Calculated properties

With DFT (LDA), we obtain for Ta- and N-doped o-Hf0.5Zr0.5O2 (Pca2₁), Ta on 12.5% of cation sites and N on 6.25% of anion sites (σ = 0, Hf14Zr14Ta4O60N4 SQS (one configuration), lowest path found for P reversal of 32 f.u., no constraint on the path) (remark: not checked against measurements) a switching barrier of 55.0 meV per formula unit.
Calculations on polar orthorhombic (Pca21) ZrO2 with uncompensated vacancies on 3.12% of the O sites ((111) film at -2% biaxial strain, Zr32O62 cell, lowest unconstrained path found for polarization reversal in 32 formula units) with DFT-PBEsol (remark: not checked against measurements; the path passes a structure below both polar states; a path that begins at a vacancy wasn't tried) yield a switching barrier of 19.3 meV per formula unit.